{"compound": "W3Ta2MoB2P2", "space_group": "Pm, no. 6", "method": "LDA", "remark": "doubtful: it includes the strain energy of another functional's geometry", "ΔH_mix relative to W3Mo3B2P2 (Amm2) and W3Ta3B2P2 (Amm2) [meV atom⁻¹]": -5.927}
{"compound": "TiVS2", "system": "(010) film, about 12 Å thick (on the ordered crystal's own axes), with Hf for the outermost Ti", "method": "PBEsol", "calculated E_gap [eV]": 0.00}
{"compound": "LiSrCa3GaAs4", "space_group": "Cm, no. 8", "method": "PBE", "avg. NN distance (Ca) [Å]": 2.889, "avg. NN distance (Sr) [Å]": 3.055}
{"compound": "LiCoAs", "space_group": "P4/nmm", "system": "(100) surface, 9.4 Å film", "method": "PBE", "avg. NN distance rNN [Å]": 2.407, "z_max − z_min of the slab's atomic positions [Å]": 7.896, "min. internuclear distance [Å]": 2.240}
{"compound": "α-titanium tribromide", "system": "sheet, 1L", "method": "LDA", "workfunction [eV]": 5.16}
{"compound": "SnGe", "space_group": "P-6m2", "system": "(0001) surface, 21.6 Å film, hydrogen-capped", "method": "PBEsol", "DOS near EF (about ±0.2 eV) [states/eV per atom]": 0.034}
{"compound": "anti-Ruddlesden-Popper Sr4Sb2O", "space_group": "I4/mmm, no. 139", "method": "PBEsol", "elastic constant C13 [GPa]": 23.93, "elastic constant C33 [GPa]": 79.86, "elastic constant C44 [GPa]": 25.55, "VRH Poisson's ratio": 0.227, "aggregate compressional wave velocity VP [km/s]": 4.181, "transverse elastic wave velocity in the polycrystal [km/s]": 2.485}
{"compound": "A15 Ti3Au", "system": "silver substituting for gold, 1 out of 8", "method": "PBEsol", "substitution energy [eV]": 1.49}
{"compound": "A-type Lu2O3", "space_group": "P-3m1", "system": "(0001) surface, 17.2 Å film", "method": "PBE", "remark": "doubtful: it includes the strain energy of another functional's geometry", "γ_surf [J m-2]": 0.61}
{"compound": "HfPtGe2", "space_group": "Pmn21", "system": "(100) surface, 5.8 Å film", "method": "r2SCAN", "remark": "doubtful: it includes the strain energy of another functional's geometry", "γ_surf [J m-2]": 1.47}
{"compound": "zincblende boron phosphide(110) slab", "space_group": "F-43m, no. 216", "system": "11.2-Å-thick slab", "method": "r2SCAN+D3(BJ)", "electron affinity [eV]": 5.27}
{"compound": "zinc metagermanate ilmenite", "system": "neutral germanium interstitial, relative to the pure elements, supercell of 40 atoms", "method": "PET-OMat-S (machine-learned potential)", "E_form [eV]": 5.58}
{"compound": "Ga2AlNAs2(100) slab", "space_group": "Imm2, no. 44", "system": "7.4-Å-thick slab", "method": "PBE", "remark": "doubtful: it includes the strain energy of another functional's geometry", "γ_surf [J m-2]": 0.52}
{"compound": "magnesium cadmium telluride (MgCdTe2)", "space_group": "P3m1, no. 156", "system": "(11-20) surface plane, 9.1-Å-thick slab", "method": "LDA", "electron affinity [eV]": 3.77}
{"compound": "B2S2Te", "space_group": "P-3m1, no. 164", "system": "sheet, 3-layer slab", "method": "PBE+D3(BJ)", "workfunction [eV]": 3.67}
{"compound": "B2 CoAl", "space_group": "Pm-3m", "system": "(110) surface, 9.9 Å film", "method": "LDA", "γ_surf [J m-2]": 2.54}